Ga₂BP₃ (P3m1) / PBEsol / elastic constant C13: 48.30 GPa / elastic constant C33: 239.7 GPa / elastic constant C44: 59.42 GPa / Poisson's ratio (Hill average): 0.233 / Vickers hardness (empirical estimate): 9.858 GPa / longitudinal speed of sound in a polycrystal: 6.910 km/s
Cr3Si-type Nb₃Sb / revPBE (remark: doubtful) / density of states within about 0.2 eV of the Fermi level: 0.484 states/eV per atom
Cu2InGaO4 (R-3m) / LDA / mean electron effective mass: 0.46 electron masses
aluminum (I4₁/amd) / PBEsol / density: 2.387 g/cm³ / mean distance to the nearest neighbour: 2.711 Å / lattice constant a: 5.248 Å / lattice constant c: 2.726 Å / mean distance from the Al site to its 6 nearest neighbours: 2.716 Å [observed: Al (fcc, Fm-3m): density 2.697 g/cm³]
cadmium cyanamide (R3̄m) / PET-OMAD-S (machine-learned potential) / shear modulus (Hill average): 21.58 GPa / Young's modulus (Hill average): 60.06 GPa / elastic constant C11: 113.2 GPa / elastic constant C12: 58.33 GPa / elastic constant C13: 76.60 GPa / elastic constant C33: 247.5 GPa
rocksalt barium selenide, -0.5% strain applied along the [110] axis / vdW-DF-C09 (remark: doubtful) / mean electron effective mass: 0.36 electron masses
PbGaSnH (P3m1) / LDA (remark: doubtful: it includes the strain energy of another functional's geometry) / formation energy: 0.13 eV per atom
alpha-quartz SiO2 (P3121), +3% biaxial strain in the (0001) plane / r2SCAN / theoretical band gap: 6.27 eV [observed: unstrained SiO2 (quartz, P3121): band gap 9.0 eV (approximate)]